Relaxed structures from a DFT study of Zn on Hf's site in HfZrO4 (Pc)

They can include metastable forms and reference structures, such as a clean host or a free molecule. Learned potentials proposed many of the starting structures, and made any amorphous part.

A periodic cell (Hf23O96ZnZr24, charge -1, net moment 1 μB), relaxed in HSE06:
144
Lattice="-5.2731 -10.1022 5.0861 -5.25 5.0511 -10.1482 5.2808 -5.0511 -10.1641" pbc="T T T"
Zr -0.129 -1.146 -17.801
O -1.419 -4.879 -16.49
O -1.381 0.192 -16.497
O -0.708 -2.195 -15.96
Hf -2.453 -6.251 -15.222
Hf 0.184 -3.869 -15.233
Hf -2.425 -1.173 -15.231
Zn -4.97 -8.941 -15.048
O -3.819 -5.232 -13.957
O -1.182 -4.863 -13.956
O -3.807 -0.178 -13.957
O -1.177 0.176 -13.966
O -1.909 -7.237 -13.426
O -4.55 -2.873 -13.418
O 0.714 -2.866 -13.432
O -1.918 -2.18 -13.42
O -4.529 -7.912 -13.254
Zr -2.792 -8.921 -12.675
Zr -5.41 -6.252 -12.653
Zr -0.15 -6.233 -12.694
Zr -2.777 -3.871 -12.684
Zr 2.496 -3.896 -12.714
Zr -0.141 -1.184 -12.692
Zr -2.785 1.195 -12.672
O 3.753 -4.989 -11.529
O -4.036 -10.298 -11.372
O -1.403 -9.922 -11.408
O -4.037 -5.235 -11.397
O 1.183 -5.2 -11.424
O -1.422 -4.869 -11.41
O -4.04 -0.191 -11.408
O -1.408 0.176 -11.419
O -0.711 -7.237 -10.878
O -3.342 -2.857 -10.875
O 2.004 -2.848 -10.884
O -5.975 -2.201 -10.872
O -0.689 -2.196 -10.884
O -3.315 -7.931 -10.805
O -5.969 -7.227 -10.821
O -3.324 2.158 -10.84
Hf 0.194 -8.911 -10.17
Hf 2.835 -6.207 -10.161
Hf -2.447 -1.177 -10.151
Hf -2.453 -11.277 -10.143
Hf -5.07 -8.918 -10.133
Hf -2.447 -6.229 -10.138
Hf -5.085 -3.88 -10.132
Hf 0.182 -3.879 -10.149
Hf -5.075 1.174 -10.131
O -3.813 -10.28 -8.853
O -1.184 -9.911 -8.892
O -3.818 -5.228 -8.871
O 1.432 -5.233 -8.895
O -6.452 -4.881 -8.87
O -1.181 -4.872 -8.887
O 4.052 -4.878 -8.913
O -3.818 -0.194 -8.878
O -6.456 0.171 -8.873
O -1.189 0.168 -8.892
O 0.71 -7.92 -8.352
O 0.732 -2.857 -8.373
O -1.914 -2.195 -8.358
O -1.904 -12.278 -8.316
O -4.558 -7.927 -8.308
O -7.195 -7.228 -8.319
O -1.921 -7.225 -8.324
O 3.349 -7.243 -8.348
O -4.551 -2.873 -8.337
O -7.184 -2.191 -8.339
O -4.564 2.168 -8.323
Zr -0.128 -11.264 -7.681
Zr -2.783 -8.911 -7.588
Zr 2.489 -8.903 -7.608
Zr -5.424 -6.227 -7.596
Zr -0.141 -6.233 -7.608
Zr -2.781 -3.867 -7.599
Zr 2.516 -3.878 -7.645
Zr -5.426 -1.195 -7.595
Zr -0.153 -1.191 -7.612
Zr -2.793 1.189 -7.608
Zr -8.099 -3.862 -7.541
O -1.413 0.174 -6.353
O -4.061 -10.278 -6.312
O 1.173 -10.294 -6.336
O -1.422 -9.979 -6.333
O -9.245 -5.306 -6.334
O -4.032 -5.242 -6.326
O 1.235 -5.234 -6.342
O -1.401 -4.872 -6.337
O -6.653 -4.846 -6.319
O -4.057 -0.178 -6.333
O -0.733 -12.414 -5.808
O -3.342 -7.918 -5.778
O 1.912 -7.912 -5.8
O -0.722 -7.261 -5.81
O -5.987 -7.235 -5.794
O -3.352 -2.858 -5.808
O 1.926 -2.858 -5.801
O -8.638 -2.811 -5.82
O -5.976 -2.191 -5.781
O -0.717 -2.204 -5.825
O -3.341 2.183 -5.776
Hf -5.108 -8.904 -5.062
Hf 0.174 -8.927 -5.066
Hf -7.745 -6.204 -5.064
Hf -2.448 -6.222 -5.068
Hf -5.086 -3.88 -5.061
Hf 0.199 -3.862 -5.064
Hf -2.447 -1.182 -5.072
Hf -2.508 -11.241 -5.025
O -3.843 -10.263 -3.791
O -1.202 -9.927 -3.815
O -3.818 -5.224 -3.801
O -6.457 -4.879 -3.797
O -1.183 -4.887 -3.811
O -3.836 -0.196 -3.81
O -1.198 0.186 -3.84
O -9.06 -5.284 -3.722
O -4.563 -7.914 -3.262
O -1.924 -7.236 -3.27
O -4.564 -2.872 -3.258
O 0.704 -2.864 -3.261
O -1.919 -2.206 -3.307
O -1.945 -12.253 -3.238
O -7.182 -7.252 -3.25
Zr -2.787 -8.905 -2.517
Zr -5.431 -6.233 -2.519
Zr -0.153 -6.234 -2.53
Zr -2.78 -3.854 -2.527
Zr -0.149 -1.142 -2.486
O -4.053 -10.287 -1.26
O -4.054 -5.232 -1.251
O -1.422 -4.881 -1.258
O -1.427 -9.91 -1.246
O -3.361 -7.899 -0.741
O -5.996 -7.239 -0.705
O -3.363 -2.846 -0.733
O -0.723 -2.221 -0.715
Hf -2.468 -11.273 0.024
Hf -5.095 -8.931 -0.002
Hf -2.454 -6.237 0.015
O -3.85 -10.258 1.268
O -3.836 -5.221 1.274
O -4.566 -7.893 1.768

A periodic cell (Hf23O96ZnZr24), relaxed in HSE06:
144
Lattice="-5.2731 -10.1022 5.0861 -5.25 5.0511 -10.1482 5.2808 -5.0511 -10.1641" pbc="T T T"
Zr -0.133 -1.191 -17.771
O -1.408 -4.863 -16.485
O -1.394 0.223 -16.497
O -0.707 -2.167 -15.97
Hf -2.438 -6.221 -15.225
Hf 0.151 -3.835 -15.222
Hf -2.466 -1.143 -15.235
O -3.811 -5.245 -13.955
O -1.19 -4.882 -13.962
O -1.194 0.182 -13.967
O -3.797 -0.249 -13.889
O -4.544 -7.927 -13.422
O -1.908 -7.254 -13.439
O -4.558 -2.897 -13.385
O 0.72 -2.848 -13.435
O -1.901 -2.205 -13.439
Zr -2.78 -8.922 -12.677
Zr -5.418 -6.249 -12.682
Zr -0.166 -6.249 -12.681
Zr -2.78 -3.863 -12.687
Zr 2.502 -3.836 -12.68
Zr -0.157 -1.176 -12.691
Zr -2.801 1.195 -12.672
O -4.038 -10.297 -11.407
O -1.407 -9.944 -11.414
O -4.045 -5.242 -11.403
O 1.227 -5.244 -11.435
O -1.413 -4.886 -11.424
O 3.857 -4.876 -11.422
O -4.025 -0.199 -11.358
O -1.399 0.179 -11.399
O -3.382 -7.897 -10.894
O -6.081 -7.267 -10.886
O -0.73 -7.274 -10.911
O -3.317 -2.862 -10.853
O 1.931 -2.856 -10.926
O -0.712 -2.196 -10.893
O -5.966 -2.18 -10.849
O -3.309 2.174 -10.803
Hf 2.821 -6.247 -10.175
Hf 0.182 -3.888 -10.19
Hf -2.453 -11.28 -10.147
Hf -5.095 -8.927 -10.147
Hf 0.197 -8.919 -10.143
Hf -2.449 -6.236 -10.141
Hf -5.047 -3.85 -10.144
Hf -2.425 -1.174 -10.121
Hf -5.055 1.18 -10.127
O -3.824 -10.269 -8.892
O -1.181 -9.937 -8.897
O -3.822 -5.237 -8.88
O 1.439 -5.244 -8.924
O -1.173 -4.88 -8.907
O 4.069 -4.882 -8.9
O -6.45 -4.84 -8.871
O -6.436 0.183 -8.866
O -1.163 0.198 -8.87
O -3.787 -0.183 -8.833
O 0.786 -2.856 -8.483
O -1.913 -12.273 -8.355
O -4.563 -7.913 -8.355
O -1.913 -7.256 -8.373
O -7.185 -7.219 -8.367
O 3.347 -7.231 -8.353
O 0.712 -7.911 -8.348
O -4.528 -2.852 -8.338
O -7.186 -2.169 -8.315
O -1.824 -2.203 -8.308
O -4.531 2.166 -8.298
Zr 2.467 -3.931 -7.682
Zr -0.027 -1.179 -7.699
Zr -0.143 -11.274 -7.609
Zr -2.78 -8.913 -7.613
Zr 2.475 -8.902 -7.601
Zr -5.415 -6.234 -7.597
Zr -0.141 -6.204 -7.563
Zr -2.753 -3.885 -7.618
Zr -8.052 -3.846 -7.572
Zr -5.41 -1.178 -7.6
Zr -2.753 1.165 -7.568
O 1.293 -5.236 -6.365
O -1.499 -4.97 -6.402
O -4.045 -10.285 -6.338
O 1.219 -10.285 -6.334
O -1.411 -9.925 -6.34
O -9.308 -5.234 -6.314
O -4.079 -5.2 -6.332
O -6.688 -4.865 -6.326
O -4.081 -0.163 -6.297
O -1.398 -0.096 -6.315
O 1.755 -2.617 -5.989
O 0.313 -2.475 -5.903
O -0.716 -12.309 -5.824
O -3.359 -7.901 -5.826
O 1.919 -7.917 -5.786
O -0.711 -7.26 -5.785
O -5.983 -7.238 -5.806
O -8.618 -2.852 -5.787
O -3.219 -2.843 -5.797
O -5.957 -2.192 -5.795
O -3.331 2.158 -5.769
Hf 0.174 -13.982 -5.074
Hf -2.44 -11.296 -5.078
Hf -5.086 -8.914 -5.09
Hf 0.18 -8.926 -5.058
Hf -7.719 -6.229 -5.051
Hf -2.458 -6.226 -5.072
Hf -5.083 -3.875 -5.065
Hf -2.6 -1.118 -4.966
Zn 0.135 -4.13 -4.872
O -3.817 -10.276 -3.815
O -1.197 -9.942 -3.805
O -9.096 -5.231 -3.788
O -3.849 -5.232 -3.805
O -6.452 -4.87 -3.802
O -1.262 -4.916 -3.778
O -3.876 -0.142 -3.776
O -1.226 0.187 -3.814
O -1.905 -12.312 -3.302
O -4.546 -7.91 -3.289
O -1.916 -7.246 -3.262
O -4.515 -2.829 -3.312
O -1.892 -2.194 -3.322
O -7.193 -7.239 -3.248
O 0.734 -2.885 -3.09
Zr -2.769 -3.894 -2.553
Zr -2.781 -8.888 -2.524
Zr -5.422 -6.243 -2.529
Zr -0.149 -6.224 -2.523
Zr -0.146 -1.216 -2.525
O -4.04 -10.2 -1.274
O -1.394 -9.883 -1.253
O -4.054 -5.233 -1.256
O -1.41 -4.859 -1.246
O -6.027 -7.322 -0.766
O -3.356 -7.881 -0.707
O -3.358 -2.858 -0.745
O -0.716 -2.191 -0.693
Hf -2.419 -11.163 0.044
Hf -5.093 -8.929 0.03
Hf -2.448 -6.214 0.018
O -3.845 -10.268 1.285
O -3.828 -5.219 1.28
O -4.571 -7.912 1.808

A periodic cell (Hf23O96ZnZr24, charge -1, net moment 1 μB), relaxed in HSE06:
144
Lattice="-5.2731 -10.1022 5.0861 -5.25 5.0511 -10.1482 5.2808 -5.0511 -10.1641" pbc="T T T"
Zr -0.135 -1.177 -17.766
O -1.391 -4.877 -16.502
O -1.364 0.203 -16.488
O -0.698 -2.185 -15.963
Hf -2.43 -6.229 -15.234
Hf 0.181 -3.855 -15.232
Hf -2.456 -1.154 -15.234
O -3.802 -5.246 -13.962
O -1.172 -4.885 -13.976
O -1.167 0.171 -13.966
O -3.77 -0.235 -13.891
O -4.535 -7.926 -13.421
O -1.897 -7.247 -13.441
O -4.547 -2.885 -13.406
O 0.727 -2.865 -13.431
O -1.892 -2.202 -13.42
Zr -2.764 -8.92 -12.683
Zr -5.409 -6.248 -12.678
Zr -0.137 -6.244 -12.696
Zr -2.776 -3.864 -12.691
Zr 2.502 -3.855 -12.687
Zr -0.141 -1.184 -12.689
Zr -2.783 1.18 -12.68
O -4.016 -10.295 -11.41
O -1.385 -9.925 -11.421
O -4.04 -5.231 -11.416
O 1.237 -5.238 -11.429
O -1.396 -4.879 -11.437
O 3.862 -4.86 -11.416
O -4.028 -0.197 -11.377
O -1.394 0.178 -11.414
O -3.336 -7.911 -10.892
O -0.7 -7.257 -10.909
O -5.959 -7.244 -10.865
O -3.324 -2.869 -10.86
O 1.929 -2.85 -10.91
O -5.972 -2.197 -10.879
O -0.706 -2.19 -10.875
O -3.307 2.17 -10.811
Hf -2.431 -11.275 -10.151
Hf -2.431 -6.235 -10.156
Hf -5.08 -3.87 -10.153
Hf 0.195 -3.881 -10.171
Hf -5.069 -8.932 -10.144
Hf 0.216 -8.914 -10.147
Hf 2.822 -6.224 -10.146
Hf -2.444 -1.176 -10.149
Hf -5.061 1.183 -10.138
O -3.802 -10.276 -8.884
O -1.167 -9.939 -8.895
O -3.82 -5.249 -8.894
O 1.44 -5.208 -8.901
O -6.446 -4.864 -8.875
O -1.181 -4.867 -8.923
O 4.087 -4.882 -8.892
O -3.804 -0.179 -8.858
O -6.441 0.175 -8.885
O -1.175 0.19 -8.898
O -1.907 -12.289 -8.354
O -1.903 -7.259 -8.391
O -4.55 -2.867 -8.351
O 0.723 -2.844 -8.402
O -4.548 -7.924 -8.342
O 0.72 -7.916 -8.345
O -7.173 -7.239 -8.346
O 3.344 -7.229 -8.34
O -7.183 -2.181 -8.339
O -1.895 -2.177 -8.321
O -4.549 2.174 -8.314
Zr -0.119 -1.163 -7.686
Zr -0.136 -11.287 -7.613
Zr -2.763 -8.907 -7.61
Zr 2.482 -8.909 -7.607
Zr -5.414 -6.235 -7.613
Zr -0.132 -6.195 -7.57
Zr -8.041 -3.872 -7.603
Zr -2.768 -3.898 -7.634
Zr 2.44 -3.864 -7.562
Zr -5.405 -1.185 -7.611
Zr -2.774 1.19 -7.594
O 1.294 -5.307 -6.354
O -1.512 -4.99 -6.449
O -4.037 -10.284 -6.335
O 1.227 -10.295 -6.344
O -1.405 -9.934 -6.342
O -9.301 -5.236 -6.316
O -4.082 -5.202 -6.343
O -6.686 -4.87 -6.33
O -4.052 -0.177 -6.317
O -1.413 0.122 -6.339
O -0.709 -12.304 -5.807
O -3.347 -7.898 -5.817
O 1.943 -7.945 -5.775
O -0.706 -7.274 -5.799
O -5.975 -7.238 -5.797
O -8.606 -2.858 -5.794
O -3.26 -2.85 -5.804
O 1.902 -2.812 -5.842
O -0.724 -2.313 -5.813
O -5.953 -2.198 -5.803
O -3.333 2.183 -5.783
Hf 0.182 -13.984 -5.068
Hf -2.438 -11.29 -5.069
Hf -5.07 -8.912 -5.089
Hf 0.192 -8.929 -5.067
Hf -7.712 -6.231 -5.057
Hf -2.429 -6.208 -5.08
Hf -5.082 -3.88 -5.068
Hf -2.499 -1.14 -5.03
Zn 0.289 -3.892 -4.906
O -3.819 -10.274 -3.809
O -1.189 -9.933 -3.809
O -9.082 -5.23 -3.79
O -3.832 -5.235 -3.815
O -6.445 -4.873 -3.806
O -1.213 -4.88 -3.832
O -3.834 -0.162 -3.797
O -1.193 0.173 -3.82
O -1.917 -12.295 -3.274
O -4.554 -7.921 -3.271
O -1.915 -7.244 -3.267
O -4.532 -2.859 -3.293
O -7.186 -7.226 -3.243
O -1.936 -2.152 -3.243
O 0.729 -2.863 -3.112
Zr -0.143 -6.198 -2.572
Zr -2.749 -3.88 -2.564
Zr -2.775 -8.904 -2.527
Zr -5.405 -6.235 -2.527
Zr -0.151 -1.202 -2.511
O -4.091 -10.295 -1.256
O -1.433 -9.931 -1.261
O -4.029 -5.235 -1.262
O -1.396 -4.861 -1.268
O -3.352 -7.913 -0.72
O -5.986 -7.262 -0.73
O -3.338 -2.859 -0.721
O -0.71 -2.177 -0.678
Hf -2.467 -11.304 0.007
Hf -5.09 -8.929 0.015
Hf -2.439 -6.226 -0.002
O -3.833 -10.285 1.271
O -3.821 -5.23 1.272
O -4.564 -7.925 1.81

A periodic cell (Hf23O96ZnZr24, charge -2), relaxed in HSE06:
144
Lattice="-5.2731 -10.1022 5.0861 -5.25 5.0511 -10.1482 5.2808 -5.0511 -10.1641" pbc="T T T"
Zr -0.125 -1.13 -17.824
O -1.403 -4.875 -16.49
O -1.379 0.195 -16.505
O -0.702 -2.19 -15.962
Hf -2.451 -6.249 -15.229
Hf 0.189 -3.865 -15.234
Hf -2.421 -1.172 -15.236
O -3.816 -5.232 -13.957
O -1.18 -4.865 -13.954
O -3.805 -0.178 -13.956
O -1.176 0.177 -13.969
O -1.912 -7.239 -13.427
O -4.55 -2.875 -13.411
O 0.701 -2.868 -13.433
O -1.923 -2.18 -13.423
O -4.529 -7.91 -13.242
Zr -2.796 -8.932 -12.687
Zr -5.41 -6.241 -12.661
Zr -0.152 -6.242 -12.689
Zr -2.776 -3.871 -12.685
Zr 2.492 -3.885 -12.686
Zr -0.139 -1.185 -12.694
Zr -2.784 1.194 -12.673
O 3.744 -5.005 -11.529
O -4.036 -10.297 -11.388
O -1.4 -9.924 -11.407
O -4.037 -5.237 -11.398
O 1.172 -5.224 -11.415
O -1.426 -4.876 -11.408
O -4.039 -0.195 -11.408
O -1.402 0.175 -11.423
O -0.708 -7.25 -10.869
O -3.345 -2.86 -10.872
O 1.906 -2.867 -10.879
O -5.97 -2.201 -10.867
O -0.719 -2.198 -10.89
O -3.312 -7.937 -10.804
O -5.966 -7.225 -10.824
O -3.32 2.151 -10.837
Hf 2.826 -6.215 -10.159
Hf 0.173 -3.876 -10.154
Hf -2.448 -1.176 -10.154
Hf -2.441 -11.282 -10.142
Hf -5.068 -8.921 -10.143
Hf 0.189 -8.94 -10.142
Hf -2.443 -6.239 -10.135
Hf -5.085 -3.882 -10.132
Hf -5.074 1.172 -10.13
O -3.82 -10.284 -8.872
O -1.182 -9.94 -8.869
O -3.816 -5.232 -8.871
O 1.425 -5.239 -8.893
O -6.447 -4.887 -8.868
O -1.191 -4.877 -8.878
O 4.044 -4.858 -8.926
O -3.816 -0.193 -8.874
O -6.445 0.17 -8.87
O -1.187 0.17 -8.9
O -1.933 -12.296 -8.352
O 0.716 -2.874 -8.354
O -1.915 -2.192 -8.36
O -4.559 -7.928 -8.318
O 0.711 -7.915 -8.344
O -7.194 -7.23 -8.319
O -1.917 -7.229 -8.321
O 3.353 -7.233 -8.349
O -4.548 -2.876 -8.336
O -7.175 -2.195 -8.337
O -4.561 2.173 -8.328
Zr -0.161 -11.339 -7.553
Zr -2.779 -8.924 -7.604
Zr 2.489 -8.911 -7.61
Zr -5.419 -6.235 -7.591
Zr -0.139 -6.232 -7.604
Zr -2.777 -3.868 -7.602
Zr 2.507 -3.881 -7.648
Zr -5.419 -1.194 -7.594
Zr -0.143 -1.186 -7.626
Zr -2.789 1.194 -7.608
Zr -8.096 -3.871 -7.541
O -9.223 -5.328 -6.362
O -1.407 0.173 -6.358
O -4.045 -10.286 -6.335
O 1.214 -10.26 -6.34
O -1.419 -9.896 -6.324
O -4.027 -5.239 -6.327
O 1.237 -5.227 -6.342
O -1.401 -4.865 -6.332
O -6.641 -4.845 -6.318
O -4.047 -0.18 -6.33
O -0.755 -12.28 -5.818
O -3.345 -7.906 -5.791
O 1.914 -7.898 -5.799
O -5.986 -7.242 -5.794
O -0.707 -7.235 -5.79
O -3.346 -2.856 -5.807
O 1.93 -2.859 -5.795
O -8.607 -2.821 -5.828
O -5.962 -2.183 -5.777
O -0.709 -2.199 -5.822
O -3.342 2.184 -5.786
Hf -2.43 -11.305 -5.072
Hf -5.087 -8.921 -5.073
Hf 0.176 -8.928 -5.072
Hf -7.753 -6.196 -5.07
Hf -2.444 -6.225 -5.066
Hf -5.081 -3.878 -5.063
Hf 0.197 -3.858 -5.062
Hf -2.441 -1.177 -5.068
Zn 0.179 -13.812 -4.918
O -3.836 -10.279 -3.809
O -1.199 -9.918 -3.804
O -3.818 -5.224 -3.8
O -6.456 -4.878 -3.799
O -1.182 -4.886 -3.806
O -3.827 -0.189 -3.801
O -1.188 0.179 -3.839
O -9.066 -5.275 -3.739
O -4.558 -7.919 -3.273
O -7.185 -7.247 -3.25
O -1.927 -7.238 -3.268
O -4.563 -2.873 -3.259
O 0.704 -2.865 -3.257
O -1.92 -2.214 -3.308
O -1.944 -12.26 -3.238
Zr -2.789 -8.928 -2.54
Zr -5.43 -6.239 -2.525
Zr -0.158 -6.24 -2.528
Zr -2.782 -3.856 -2.519
Zr -0.147 -1.139 -2.483
O -4.048 -10.289 -1.27
O -4.059 -5.241 -1.25
O -1.425 -4.887 -1.254
O -1.426 -9.91 -1.246
O -3.357 -7.905 -0.744
O -5.995 -7.252 -0.726
O -3.364 -2.859 -0.727
O -0.723 -2.227 -0.715
Hf -2.463 -11.275 0.022
Hf -5.089 -8.932 -0.003
Hf -2.464 -6.242 0.023
O -3.845 -10.262 1.253
O -3.813 -5.211 1.275
O -4.565 -7.904 1.77
